DFT results

| Formula | Space group | Case | Theory | Remark | Result |
|---|---|---|---|---|---|
| Mg2In4Ga | P1 | Sn substituting for In (site 8 of 8), 1 in 16 | MACE-MPA-0 (machine-learned potential) | - | substitution energy 0.0 eV |
| TaS2 | R-3m, #166 | substitutional vanadium impurity at the Ta site, 1 in 8 | r2SCAN-L | doubtful | net spin moment of the cell 2.682 μB |
| InAl2Sb3 | C2, #5 | (100) facet, 20.0 Å film | HSE06 | - | calculated smallest direct gap 1.283 eV |
| HfPtPd2Te8 | P3m1, #156 | neutral vacant Te site (site 1 of 8), 36-atom cell, from the pure elements | PET-MAD-S 1.6 (machine-learned potential) | - | formation energy 1.0 eV |
| Bi5SbSe2Te7 | P1, #1 | substitutional I impurity at the Se site (next to 6 Bi), 1 in 4 | PET-MAD-S 1.6+D3(BJ) (machine-learned potential) | - | substitution energy 0.1 eV |
| Cu2ZnPbS4 | Pmn21, #31 | - | r2SCAN | - | calculated band gap 0.0 eV |
| AlB2-type HfB2 | P6/mmm | Br substituting for B, 1 in 16 | PBEsol | - | substitution energy 9.8 eV |
| Chevrel-phase Mo6AgSe8 | - | neutral vacant Se site (next to 4 Mo), 30-atom cell | r2SCAN-L | - | density of states within about 0.4 eV of the Fermi level 0.544 states/eV per atom |
| ordered In0.5Al0.5As0.25Sb0.75 | P1, #1 | (010) facet, 4.4 Å film | HSE12s | - | calculated band gap 1.9 eV |
| Zn3SbI3 | Pm, #6 | substitutional As impurity at the Sb site, 1 in 4 | r2SCAN | - | lattice constant a 7.158 Å; lattice constant b 4.354 Å; lattice constant c 7.521 Å; mean distance from the doped site to its 4 nearest neighbours 2.386 Å; change in volume per atom -2.366 % |
| SrNi4O8 | R-3m, #166 | substitutional Re impurity at the Ni site (site 1 of 2), 1 in 8 | PBEsol | doubtful | substitution energy -1.6 eV |
| Ti8Nb | I4/mmm, #139 | (110) facet, 18.4 Å film | PET-OMAD-S (machine-learned potential) | - | surface energy 1.6 J/m2 |